When an O atom (of a hydroxyl; neighbours Ga at 1.98 Å (which has 5 O), In at 2.14 Å (6 O); H at 0.988 Å; 0.99 Å from the defect) at interstitial H (charge -1; as a hydroxyl; nearest metals Ga at 2.5 Å, In at 2.6 Å, Zn at 2.8 Å, Zn at 2.9 Å and In at 3.1 Å) in InGaZnO4 (amorphous) is calculated with HSE06 on r²SCAN geometries (remark: such values missed their lab check; a learned potential made the glass; it may ionize in a larger cell; metals trap two of the electrons, and in HSE06 such forms are almost never as stable as charge +1), the nuclear quadrupole coupling constant C_Q of ¹⁷O is 6.39 MHz and the quadrupolar asymmetry parameter ηQ is 0.62.